Computed values

[DFT-PBEsol] BaSr3 (space group Pm-3m, no. 221): modulus of rigidity (G) = 6 GPa, Young modulus = 16 GPa